Simulation summary

According to PBEsol ΔSCF on r2SCAN+rVV10 geometries, a surface Ti atom (bonded to 5 O, and to C of the adsorbate; 0.9 Å below the adsorbate-free surface's top heavy atom) beside the adsorbed product of the step ZnEt2 → ZnEt* + Et* on bare rutile TiO2(110) (coverage 0.87 per nm²) (remark: its lab check passed, but had no case like this; the product may have lower forms; less sure, as electrons probably drifted into a level that the hole pulls down; less sure for a transition metal in a compound) has a Ti 2p3/2 binding energy shift relative to the substrate peak of -0.41 eV. At the RPBE ΔSCF on r2SCAN+rVV10 geometries level, a surface Ti atom (bonded to 5 N, and to Al of the adsorbate; 0.1 Å below the adsorbate-free surface's top heavy atom) beside the adsorbed product of the step AlEt3 → AlEt2* + Et* on clean TiN(100) slab (adsorption density 0.86 nm⁻²) (remark: its lab check passed, but had no case like this; the product may have lower forms) shows a Ti 2p3/2 binding energy shift relative to the substrate peak of -0.14 eV.